ordered Sc0.5In0.5N (Cm) was studied in DFT (PBEsol), where its effective mass of electrons equals 0.19 mₑ.

ordered Si0.5Ge0.5O2 (P21/c) (+2.25% isotropic strain within the (001) plane) was studied in DFT (PBE), where its effective mass of electrons equals 0.32 mₑ.

ordered Ge0.25Si0.75O2 (R3m) was studied in vdW-DF-C09, where its effective mass of electrons equals 0.75 mₑ.

Within GFN1-xTB (tight binding), ordered W0.75Mo0.25S1.5Se0.5 (P3m1) (uniaxial [11-20] strain of +1.5%) is found to have an effective mass of electrons of 0.85 mₑ.

aluminum gallium oxide (AlGaO3) (R3c) was studied in DFT (r2SCAN), where its effective mass of electrons equals 0.35 mₑ.

Within DFT (PBE), ordered Sc0.5Al0.5N (Cm) (in the GaAlN2 lattice) (remark: doubtful) is found to have an effective mass of electrons of 1.59 mₑ.

Within DFT (PBE), yttrium scandium indium nitride (YScIn2N4) (Cm) is found to have an effective mass of electrons of 0.14 mₑ.

Within DFT (PBEsol), lanthanum yttrium aluminum oxide (LaYAl2O6) (I-42m) (under 1.5 GPa) is found to have an effective mass of electrons of 0.62 mₑ.

Within DFT (PBEsol), ordered Na0.5Li0.5NbO3 (R3) is found to have an effective mass of electrons of 1.15 mₑ.

KLiH2Te2 (Pm) (-0.8% uniaxial strain along [001]) was studied in optB88-vdW, where its effective mass of electrons equals 0.52 mₑ.

aluminum scandium oxide (AlScO3) (C2/m) was studied in DFT (r2SCAN), where its effective mass of electrons equals 1.38 mₑ.

ZnInGaTe4 (C2) (-1.5% biaxial strain in the (001) plane) was studied in LAK, where its effective mass of electrons equals 0.24 mₑ.

Within DFT (PBE), lithium hafnium tungsten oxide (Li2HfWO6) (R3) ([0001] axis strained by -4.5%, remaining dimensions unchanged) (remark: doubtful) is found to have an effective mass of electrons of 1.34 mₑ.

Within DFT (PBE), iron titanium oxide (Fe2TiO5) (Cmc21) is found to have an effective mass of electrons of 2.07 mₑ.

Within DFT (PBE), ordered CuIn0.5Ga0.5O2 (P2/m) is found to have an effective mass of electrons of 0.48 mₑ.

Zn2As2O7 (C2/m) was studied in DFT-LDA, where its effective mass of electrons equals 0.27 mₑ.

CaPbZr2O6 (P4mm) was studied in DFT (PBEsol), where its effective mass of electrons equals 0.49 mₑ.

BeY2As2Te (P-6m2) (in the BeLa2As2Te lattice) was studied in DFT (PBEsol), where its effective mass of electrons equals 0.65 mₑ.

Zr3SiO8 (P4/mmm) was studied in DFT (PBE), where its effective mass of electrons equals 0.31 mₑ.

Within DFT (PBE), manganese aluminum telluride (MnAl2Te4) (Fmm2) (-1.6% isotropic strain within the (001) plane) is found to have an effective mass of electrons of 0.61 mₑ.

rock-salt RbBr (Fm-3m) (under 4 GPa) was studied in DFT-LDA, where its effective mass of electrons equals 0.33 mₑ.

ordered Si0.3Ge0.7 (Cm) was studied in optB88-vdW (remark: doubtful), where its effective mass of electrons equals 0.12 mₑ.

Within DFT (PBEsol), ordered AlSb0.5As0.5 (P-4m2) is found to have an effective mass of electrons of 0.13 mₑ.

palladium niobium sulfide (Pd3Nb2S8) (Pbam) was studied in DFT (r2SCAN) (remark: doubtful), where its effective mass of electrons equals 0.77 mₑ.